Computed values

SG4 gives PbMg5Se4Te2 in No. 156 a m_e* of 0.84 mₑ.